| Compound | System | Theory | Remark | Segregation energy relative to a substitutional site in bulk RuAl (negative = favorable segregation) [eV] |
|---|---|---|---|---|
| Ni substituting for Al at the Σ5 (310)[001] symmetric tilt grain boundary in CsCl-type RuAl | substituting for Al 3.2 Å from the boundary plane, one solute atom per 0.84 nm² | r2SCAN meta-GGA | not checked against measurements | -0.01 |
| S occupying Al sites at the coincidence-lattice interface of RuAl(110) against N-terminated TiN(111) | substituting on the most open Al site, one solute atom per 1.64 nm², matched at 13:21 surface cells, rotated by 11.3°, TiN strained by 1.7% and -1.2% | r2SCAN meta-GGA | not checked against measurements; an idealized interface, with no sites tried inside the TiN | 0.36 |